ordered Si0.5Ge0.5 in No. 25, (010) facet, 5.9 Å thick hydrogen-passivated film by DFT-PBE => nucleus-to-nucleus film thickness excluding hydrogen atoms 3.944 angstrom, d_min (non-H atoms only) 2.356 angstrom
ordered Sn0.5Ge0.5 in No. 166, (11-20) facet, 8.8 Å thick hydrogen-passivated film by DFT-PBE => nucleus-to-nucleus film thickness excluding hydrogen atoms 6.880 angstrom, d_min (non-H atoms only) 2.510 angstrom
lonsdaleite Si, (10-10) facet, 10.0 Å thick hydrogen-passivated film by DFT-PBEsol => nucleus-to-nucleus film thickness excluding hydrogen atoms 7.682 angstrom, d_min (non-H atoms only) 2.343 angstrom
diamond-cubic Ge, (001) facet, 9.9 Å thick hydrogen-passivated film by DFT-PBEsol => nucleus-to-nucleus film thickness excluding hydrogen atoms 8.430 angstrom, d_min (non-H atoms only) 2.442 angstrom